DFT results

1. [Ce(SO4)(OH)(H2O)7]⁺(aq), tricapped trigonal prismatic, singlet, ligand bound by 1 sulfuryl O; ligand, in any protonation state: sulfate: B3LYP-D4/C-PCM with no outer waters Ce–O(sulfuryl) bond length 2.281 Å, length of the Ce–O(H) bond 2.091 Å, shortest Ce–OH2 bond length 2.492 Å, max. cerium–water bond length r(Ce–Ow) 2.671 Å